formula, symmetry, method, result
Mg₃NiO₄, Pm-3m, r2SCAN+U, "Λ50 (r2SCAN+U phonon BTE, 300 K) 197.4 nm; four-phonon contribution to the total scattering rate of heat-carrying phonons at 300 K (BTE, r2SCAN+U) 5.8 %; r2SCAN+U isotope effect P = κ_pure/κ_nat − 1 on the lattice thermal conductivity at 300 K 5.5 %"
CuGeO3, R-3, r2SCAN+U, "Λ50 (r2SCAN+U phonon BTE, 300 K) 39.6 nm; four-phonon contribution to the total scattering rate of heat-carrying phonons at 300 K (BTE, r2SCAN+U) 28.3 %"
Mg₄MnO₅, R-3m, r2SCAN+U, "Λ50 (r2SCAN+U phonon BTE, 300 K) 11.7 nm; four-phonon contribution to the total scattering rate of heat-carrying phonons at 300 K (BTE, r2SCAN+U) 10.1 %"
GaMoO₄, I4₁md, r2SCAN+U, "Λ50 (r2SCAN+U phonon BTE, 300 K) 40.0 nm; four-phonon contribution to the total scattering rate of heat-carrying phonons at 300 K (BTE, r2SCAN+U) 3.9 %"
infinite-layer CaCuO₂, -, r2SCAN+U, "Λ50 (r2SCAN+U phonon BTE, 300 K) 9.6 nm; four-phonon contribution to the total scattering rate of heat-carrying phonons at 300 K (BTE, r2SCAN+U) 15.0 %; r2SCAN+U isotope effect P = κ_pure/κ_nat − 1 on the lattice thermal conductivity at 300 K 1.4 %"
Ba₂MnTaO₆, I4/mmm, r2SCAN+U, "Λ50 (r2SCAN+U phonon BTE, 300 K) 26.7 nm; four-phonon contribution to the total scattering rate of heat-carrying phonons at 300 K (BTE, r2SCAN+U) 7.4 %"